Simulation summary

At the optB88-vdW//r2SCAN+rVV10 level, the reaction [C2H3O2]* + Ru(EtCp)2 → EtCp* + [C2H3O2]Ru(EtCp)* (Ru(EtCp)2 = bis(ethylcyclopentadienyl)ruthenium) at a full inhibitor layer of acetic acid (bound by AcOH → C2H3O2* + ½ H2; 7.6 per nm²), less one molecule per cell, on clean Ru(0001) surface (1.57 nm² cell) (remark: not checked against measurements; from a constrained structure, not a true saddle) shows a transition-state energy (relative to the separated reactants) of 4.00 eV and an activation barrier (from the adsorbed state) of 4.81 eV.

At the optB88-vdW//r2SCAN+rVV10 level, the reaction [C5H7O2]* + Ru(dmbd)(CO)3 → [C5H7O2]Ru(dmbd)(CO)2* + CO (Ru(dmbd)(CO)3 = tricarbonyl(2,3-dimethylbutadiene)ruthenium) at a full inhibitor layer of acetylacetone (enol) (bound by Hacac + NH2* → C5H7O2* + NH3; 3.4 per nm²) on amorphous Si3N4 with 4.3 NH2 and 4.3 NH per nm² (1.16 nm² cell) (remark: not checked against measurements; an unconfirmed saddle; its edge-sharing tetrahedra may be unusually reactive; one patch of a glass that a learned potential made; the slab has a lower form) shows a transition-state energy (relative to the separated reactants) of 0.78 eV and an activation barrier (from the adsorbed state) of 1.56 eV.

At the rev-vdW-DF2//r2SCAN+rVV10 level, the reaction O-[C3H9Si]* + InCp → O-In* + [C3H9Si]C5H5 (InCp = (cyclopentadienyl)indium) at a full inhibitor layer of (dimethylamino)trimethylsilane (bound by SiMe3(NMe2) + H* → SiC3H9* + C2H7N; 2.8 per nm²), less one molecule per cell, on a-SiO₂ with an OH site density of 4.1 sites/nm² (1.45 nm² cell) (remark: not checked against measurements; one patch of a glass that a learned potential made; the slab has a lower form) shows a transition-state energy (relative to the separated reactants) of 2.06 eV, an activation barrier (from the adsorbed state) of 2.60 eV, a reaction energy (from the separated reactants to the adsorbed products) of 0.55 eV and a reaction energy (from the separated reactants to the separated products) of 1.26 eV.

According to HSE06-D3(BJ)//r2SCAN+rVV10, the reaction [C5H7O2]* + HfCl4 → Cl* + [C5H7O2]HfCl3* at a full inhibitor layer of acetylacetone (enol) (bound by Hacac + OH* → C5H7O2* + H2O; 3.1 per nm²) on a-Ta₂O₅ with an OH site density of 4.7 sites/nm² (1.27 nm² cell) (remark: not checked against measurements; from a constrained structure, not a true saddle; one patch of a glass that a learned potential made; the slab has a lower form; the top may be a constrained point on the way into the layer) has a transition-state energy (relative to the separated reactants) of -0.71 eV.

At the HSE06-D3(BJ)//r2SCAN+rVV10 level, the reaction MoO2Cl2 → MoO2Cl* + Cl* at a full inhibitor layer of acetylacetone (enol) (bound by Hacac + OH* → C5H7O2* + H2O; 3.3 per nm²), less one molecule per cell, on a-HfO₂ with an OH site density of 6.7 sites/nm² (1.19 nm² cell) (remark: not checked against measurements; from a constrained structure, not a true saddle; one patch of a glass that a learned potential made; the top may be a constrained point on the way into the layer) shows a transition-state energy (relative to the separated reactants) of -0.02 eV and a shift of the transition-state energy by the inhibitor (inhibited less uninhibited surface, each at its best site) of 1.82 eV.

At the rev-vdW-DF2 on r2SCAN+rVV10 geometries level, the reaction Hf-O + H2O → Hf-OH + H-O of one molecule with one Hf-O bond in amorphous HfSiO4 (mean over 3 typical bonds) (remark: barely checked against measurements; a learned potential made the glass; probably about 0.2 eV too low, to judge by coupled cluster on molecules; the search is unsure in glasses with a metal; many such bonds gave no path; at some sites the attacked bond doesn't fully break) shows a transition-state energy (relative to the free gas and the empty glass) of 0.44 eV.

At the optB88-vdW//r2SCAN+rVV10 level, the reaction MoO2Cl2 → MoOCl2* + O* at a full inhibitor layer of acetic acid (bound by AcOH → C2H3O* + O* + ½ H2; 3.9 per nm²) on clean Mo(110) surface (1.54 nm² cell) (remark: not checked against measurements; its electronic state is in doubt) shows a transition-state energy (relative to the separated reactants) of -1.82 eV, an activation barrier (from the adsorbed state) of 0.07 eV and a shift of the transition-state energy by the inhibitor (inhibited less uninhibited surface, each at its best site) of 2.81 eV.

At the ωB97M-V//r2SCAN+rVV10 level, the reaction O-H* + MoO2Cl2 → O-MoO2Cl* + HCl at a full inhibitor layer of methanesulfonic acid (bound by MeSO3H + OH* → CH3SO3* + H2O; 3.6 per nm²), less one molecule per cell, on a-Al₂O₃ with an OH site density of 7.2 sites/nm² (1.11 nm² cell) (remark: not checked against measurements; one patch of a glass that a learned potential made; the slab has a lower form) shows a transition-state energy (relative to the separated reactants) of 0.12 eV, an activation barrier (from the adsorbed state) of 1.35 eV and a reaction energy (from the separated reactants to the separated products) of -0.06 eV.

At the rev-vdW-DF2//r2SCAN+rVV10 level, the reaction Ru(tmm)(CO)3 → Ru(tmm)(CO)2* + CO* (Ru(tmm)(CO)3 = tricarbonyl(trimethylenemethane)ruthenium) at a full inhibitor layer of ethanol (bound by EtOH → C2H5O* + ½ H2; 5.4 per nm²) on clean Co(0001) surface (1.47 nm² cell) (remark: not checked against measurements; from a constrained structure, not a true saddle; the inhibitors move aside, over an unknown barrier; the top may be a constrained point on the way into the layer) shows a transition-state energy (relative to the separated reactants) of 1.64 eV and a shift of the transition-state energy by the inhibitor (inhibited less uninhibited surface, each at its best site) of 4.04 eV.

At the rev-vdW-DF2//r2SCAN+rVV10 level, the reaction [C4H10O3P]* + Ru(tmm)(CO)3 → [C4H10O3P]Ru(tmm)(CO)2* + CO (Ru(tmm)(CO)3 = tricarbonyl(trimethylenemethane)ruthenium) at a full inhibitor layer of butylphosphonic acid (bound by BuPO3H2 + OH* → PC4H10O3* + H2O; 3.4 per nm²), less one molecule per cell, on amorphous TiO2 with 4.1 OH per nm² (1.46 nm² cell) (remark: not checked against measurements; a lower path may exist; a spectator ligand has slipped on or left its metal; from a constrained structure, not a true saddle; one patch of a glass that a learned potential made; the constraint may raise the top; the reference layer relaxed to a lower form; the true top may be higher) shows a transition-state energy (relative to the separated reactants) of 1.47 eV and an activation barrier (from the adsorbed state) of 1.94 eV.

According to r2SCAN+rVV10, the reaction Hf(NMe2)4 → C8H23HfN4* + H* (by C-H scission; Hf(NMe2)4 = tetrakis(dimethylamido)hafnium) at a full inhibitor layer of thiophene (bound by thiophene → C4H4S*; 2.7 per nm²) on bare W(110) (1.48 nm² cell) (remark: not checked against measurements) has a transition-state energy (relative to the separated reactants) of 0.02 eV, an activation barrier (from the adsorbed state) of 1.01 eV, a shift of the transition-state energy by the inhibitor (inhibited less uninhibited surface, each at its best site) of 3.64 eV and a reaction energy (from the separated reactants to the adsorbed products) of -0.34 eV.

At the rev-vdW-DF2//r2SCAN+rVV10 level, the reaction HfCl4 → HfCl3* + Cl* at a full inhibitor layer of butanethiol (bound by BuSH → C4H9S* + ½ H2; 5.4 per nm²), less one molecule per cell, on clean Pt(111) surface (1.67 nm² cell) (remark: not checked against measurements; the inhibitors move aside, over an unknown barrier; the top may be a constrained point on the way into the layer) shows a transition-state energy (relative to the separated reactants) of -0.35 eV and a shift of the transition-state energy by the inhibitor (inhibited less uninhibited surface, each at its best site) of 0.86 eV.

According to r2SCAN on r2SCAN+rVV10 geometries, the reaction P=O + NH3 → P(NH2)-OH of one molecule with one P=O bond in PSG with a cation fraction P/(P + Si) of 1/9 (model Si₃₂P₄O₇₄) (mean over 3 typical bonds) (remark: barely checked against measurements; the glass is a bond-switching model; probably about 0.2 eV too low, to judge by coupled cluster on molecules) has a transition-state energy (relative to the free gas and the empty glass) of 1.70 eV.

At the RPBE//r2SCAN+rVV10 level, the reaction PH3(g) → PH2* + H* (dissociative adsorption) at two neighbouring atoms of a step's edge (bare Si and bare Si) on H-precovered 4H-SiC(0001̄) surface with bilayer steps, bare only where the reaction needs open sites (2.62 nm² cell) (remark: r2SCAN+rVV10 missed its lab check on barriers; a barrierless path may exist; a spin crossing wasn't calculated; a structure isn't fully relaxed; its electronic state is in doubt) shows a transition-state energy (relative to the separated reactants) of 0.12 eV.

According to rev-vdW-DF2//r2SCAN+rVV10, the reaction Mo(NtBu)2(NMe2)2 → Mo(NtBu)2(NMe2)* + NMe2* (Mo(NtBu)2(NMe2)2 = bis(tert-butylimido)bis(dimethylamido)molybdenum) at a full inhibitor layer of butanal (bound by butanal → C4H7O* + ½ H2; 5.6 per nm²), less one molecule per cell, on TiN(100) (clean surface) (1.78 nm² cell) (remark: not checked against measurements; an unconfirmed saddle) has a transition-state energy (relative to the separated reactants) of 1.85 eV, an activation barrier (from the adsorbed state) of 2.50 eV and a shift of the transition-state energy by the inhibitor (inhibited less uninhibited surface, each at its best site) of 4.02 eV.

According to optB88-vdW//r2SCAN+rVV10, the reaction HfCp(NMe2)3 → Hf(C5H5)(NMe2)2* + NMe2* (HfCp(NMe2)3 = (cyclopentadienyl)tris(dimethylamido)hafnium) at a full inhibitor layer of diethyl sulfide (bound by Et2S → C4H9S* + ½ H2; 2.7 per nm²), less one molecule per cell, on bare Cu(111) (1.48 nm² cell) (remark: not checked against measurements; an unconfirmed saddle; the inhibitors move aside, over an unknown barrier) has a transition-state energy (relative to the separated reactants) of 0.49 eV, an activation barrier (from the adsorbed state) of 1.67 eV and a shift of the transition-state energy by the inhibitor (inhibited less uninhibited surface, each at its best site) of 0.89 eV.